r2SCAN+rVV10 gives the band of the twist of SiH2 bonded to I and O (mixed with the rock of SiH2 bonded to I and O; one mode per cell) at the reacting site after the step O-H* + SiH2I2 → O-SiH2I* + HI on hydroxylated (101) face of α-cristobalite SiO2 with 4.9 OH nm⁻² present as single silanols (slab model with a cell area of 1.6 nm²) (remark: the product may have lower forms) a fraction of the band's vibrational character from the assigned motion of 62 %.